Simulation summary

Rb3Ba2PaTe6 in C2/m / r2SCAN+rVV10 / main component Vzz of the EFG tensor at Ba: 3.48 ×10²¹ V/m² / asymmetry parameter η of the Ba EFG tensor: 0.16 / magnitude of CQ(Ba): 19.8 MHz / highest zero-field quadrupole resonance frequency of the Ba nuclei: 9.96 MHz / main component Vzz of the EFG tensor at Pa: -1.65 ×10²¹ V/m² / asymmetry parameter η of the Pa EFG tensor: 0.14
YPS4 in P-1 / r2SCAN+rVV10 / main component Vzz of the EFG tensor at Y: 3.64 ×10²¹ V/m² / asymmetry parameter η of the Y EFG tensor: 0.87 / main component Vzz of the EFG tensor at P: -2.03 ×10²¹ V/m² / asymmetry parameter η of the P EFG tensor: 0.30
Y3Mg3PdCuZn in P-6 / r2SCAN meta-GGA / main component Vzz of the EFG tensor at Y: 3.11 ×10²¹ V/m² / asymmetry parameter η of the Y EFG tensor: 0.00 / main component Vzz of the EFG tensor at Mg: -0.17 ×10²¹ V/m² / asymmetry parameter η of the Mg EFG tensor: 0.95 / magnitude of CQ(Mg): 0.818 MHz / highest zero-field quadrupole resonance frequency of the Mg nuclei: 0.218 MHz
YSc6Mg in P-6m2 / r2SCAN meta-GGA / main component Vzz of the EFG tensor at Y: 1.32 ×10²¹ V/m² / asymmetry parameter η of the Y EFG tensor: 0.00 / main component Vzz of the EFG tensor at Mg: 0.04 ×10²¹ V/m² / asymmetry parameter η of the Mg EFG tensor: 0.00 / magnitude of CQ(Mg): 0.201 MHz / highest zero-field quadrupole resonance frequency of the Mg nuclei: 0.060 MHz